Cs3TaTe2S2 [Pnma] by r2SCAN+rVV10 -> bulk elastic modulus 15 GPa
Mg4Zr13O30 [P-1] by Slack's formula on r2SCAN's elastic constants -> lattice thermal conductivity estimated with the Slack equation at 300 K 2.7 W/mK
(001)-oriented PON surface [Cc] by r²SCAN -> surface energy 1.44 J/m2
NaPt2Be2 [I4/mmm], spin-orbit: if heavy by Eliashberg theory (on r2SCAN's linear response, with PBEsol's spin-orbit correction) -> clean-limit coherence length (r2SCAN, with any SOC correction) 174 nm, relative spread of the superconducting gap over the Fermi surface (r2SCAN, with any SOC correction) 132 %, λ⟨ω²⟩ (r2SCAN, with any SOC correction) 435 meV²
MoOF4 [P4/n] by G0W0@r2SCAN (with r2SCAN's spin-orbit coupling added) -> calculated lowest direct G₀W₀ quasiparticle gap including SOC 7.30 eV, calculated minimum direct gap minus fundamental gap from G0W0 with spin-orbit coupling 0.00 eV
Sc3Rh4In [Im-3m] by r²SCAN -> elastic shear modulus 64 GPa, Young's modulus 169 GPa
FePtSb6 [C2/m], temperature: 300, grain: 50 by Boltzmann equation in PET-MAD, on a structure that the potential relaxed and DFT didn't -> average phonon thermal conductivity at 300 K from Boltzmann transport with an ML potential 8.13 W/mK, MLIP-BTE lattice thermal conductivity κL in the best-conducting direction at 300 K 8.78 W/mK, κL along the lowest-κ direction at 300 K (MLIP, BTE) 7.64 W/mK, MLIP-based Boltzmann-transport lattice thermal conductivity anisotropy (highest/lowest direction) at 300 K 1.15, direction-averaged LTC in the isotopically pure limit at 300 K (MLP-based phonon BTE) 8.18 W/mK, mean frequency-normalised phonon linewidth at 300 K from MLIP-based Boltzmann transport 0.54 %
AlHF2 [C2/c] by DD-r2SCANH -> lowest direct band-to-band transition energy minus band gap in DD-r2SCANH 0.00 eV